First-principles data

| Crystal | Case | Functional | Remark | E_th (thermochemical, 0 K) [eV] |
|---|---|---|---|---|
| gas-phase dissociative ionization e⁻ + SbH2Et → SbHEt⁺ + H + 2 e⁻ | - | PBE0-D3(BJ)//ωB97X-D3(BJ) | not checked against measurements | 10.43 |
| reaction PH2I(g) + e⁻ → PH2⁺(g) + I⁻(g) + e⁻ | - | B2GP-PLYP-D3(BJ)//ωB97X-D3(BJ) | not checked against measurements | 8.95 |
| FNO⁺ (weakly bound adduct) + O⁻ channel in electron-impact dipolar dissociation of gas-phase FNO2 | - | B2GP-PLYP-D3(BJ)//ωB97X-D3(BJ) | not checked against measurements | 13.18 |
| gas-phase dissociative electron attachment e⁻ + AlMe(NEtMe) → AlMe + NEtMe⁻ | - | CCSD(T)//ωB97X-D3(BJ) | not checked against measurements | 1.75 |
| SiH(NH2) + H⁻ channel of DEA to gaseous SiH2(NH2) | - | ωB97M-V//ωB97X-D3(BJ) | not checked against measurements | 1.29 |
| the gas-phase ion-pair formation e⁻ + Ta(O)H(OiPr)2 → Ta(O)H(OiPr)⁻ + OiPr⁺ (rearranged) + e⁻ | - | PBE0-D3(BJ)//ωB97X-D3(BJ) | not checked against measurements | 9.99 |
| the gas-phase dissociative electron attachment e⁻ + GeOBr → GeO⁻ + Br | - | B2GP-PLYP-D3(BJ)//ωB97X-D3(BJ) | not checked against measurements | 0.47 |
| gas-phase EI fragmentation pathway TeBr4 + e⁻ → TeBr3 + Br⁺ + 2e⁻ | - | ωB97M-V//ωB97X-D3(BJ) | not checked against measurements | 13.42 |
| gas-phase EI fragmentation pathway MoF5Cl + e⁻ → MoF4Cl + F⁺ + 2e⁻ | - | CCSD(T)//ωB97X-D3(BJ) | not checked against measurements; some of this molecule's thresholds have a large triples correction | 20.72 |
| gas-phase dissociative ionization e⁻ + BMe2(NHMe) → BMe2 + NHMe⁺ (rearranged) + 2 e⁻ | - | B2GP-PLYP-D3(BJ)//ωB97X-D3(BJ) | not checked against measurements | 11.48 |
| gas-phase dissociative attachment (e + Co(PF3)3 → PF3⁻ + Co(PF3)2) | - | r2SCAN-D4//ωB97X-D3(BJ) | not checked against measurements; the double hybrid and the other functionals disagree | 1.97 |
| dissociative electron attachment to gas-phase Ir(OAc)3 producing Ir(OAc)2⁻ and OAc | - | r2SCAN-D4//ωB97X-D3(BJ) | not checked against measurements | 2.14 |
| the gas-phase dissociative ionization e⁻ + SbClBr → SbBr⁺ + Cl + 2 e⁻ | - | ωB97M-V//ωB97X-D3(BJ) | not checked against measurements | 11.41 |
| reaction CdF2(g) + e⁻ → CdF⁺(g) + F⁻(g) + e⁻ | - | CCSD(T)//ωB97X-D3(BJ) | not checked against measurements | 10.12 |
| gas-phase dissociative electron attachment e⁻ + TiPhCl3 → TiCl3 + Ph⁻ | - | ωB97M-V//ωB97X-D3(BJ) | not checked against measurements | 1.37 |
| reaction TaH2Cl(g) + e⁻ → TaHCl⁺(g) + H(g) + 2e⁻ | - | PBE0-D3(BJ)//ωB97X-D3(BJ) | not checked against measurements | 10.60 |
| the gas-phase dissociative ionization e⁻ + Ru(C2Me2)(CO)4 → Ru(C2Me2)(CO)3 + CO⁺ + 2 e⁻ | C2Me2: 2-butyne | B2GP-PLYP-D3(BJ)//ωB97X-D3(BJ) | not checked against measurements | 14.95 |
| electron-impact ionization of SnH2(OH2)(g) with fragmentation (ion: SnH2⁺ as weakly associated fragments, neutral: H2O, outgoing electrons: 2) | - | r2SCAN-D4//ωB97X-D3(BJ) | not checked against measurements | 8.36 |
| the gas-phase ion-pair formation e⁻ + MeOCH2CH2OMe → CH2OMe⁺ + CH2OMe⁻ (rearranged) + e⁻ | parent molecule: 1,2-dimethoxyethane | B2GP-PLYP-D3(BJ)//ωB97X-D3(BJ) | not checked against measurements | 8.57 |
| gas-phase EI fragmentation pathway MoF(NH2) + e⁻ → Mo(NH2) + F⁺ + 2e⁻ | - | ωB97M-V//ωB97X-D3(BJ) | not checked against measurements; a structure keeps a stray imaginary mode | 23.01 |
| gas-phase dissociative ionization e⁻ + ZrCl4(PMe3) → ZrCl4⁺ + PMe3 + 2 e⁻ | - | PBE0-D3(BJ)//ωB97X-D3(BJ) | not checked against measurements | 12.22 |
| ionizing electron–IrCl(NH2) collision in the gas phase that yields the IrCl cation, a neutral NH2 fragment and 2 free electrons | - | PBE0-D3(BJ)//ωB97X-D3(BJ) | not checked against measurements; a ground state's spin is unsure | 12.43 |
| the gas-phase dissociative electron attachment e⁻ + SiEtF3 → SiEtF2⁻ + F | - | B2GP-PLYP-D3(BJ)//ωB97X-D3(BJ) | not checked against measurements | 5.45 |
| the gas-phase dissociative ionization e⁻ + AlFBr → AlF + Br⁺ + 2 e⁻ | - | CCSD(T)//ωB97X-D3(BJ) | not checked against measurements | 13.84 |